DFT results

Pb2YTaF12 in C222 / PBEsol (remark: doubtful) / CBM effective mass 4.02 mₑ
AgBiO2 in R-3m / PBE+D3(BJ) / CBM effective mass 0.43 mₑ
β-NaS in P63/mmc, +3% biaxial strain in the (11-20) plane, other dimensions held / PBE / CBM effective mass 0.47 mₑ
MgCd4ZnS6 in P3m1, -1.2% biaxial strain in the (10-10) plane / PBEsol / CBM effective mass 0.16 mₑ
CdZnSc4O8 in F-43m, +1.5% [110]/[001] shear strain / PBEsol / CBM effective mass 0.38 mₑ
Li2S (lithium sulfide) in Pn-3m / r²SCAN / CBM effective mass 0.43 mₑ
SrAl2Se4 in Cccm / PBEsol / CBM effective mass 0.21 mₑ
LaBiAl2O6 in I-42m / PBEsol / CBM effective mass 0.29 mₑ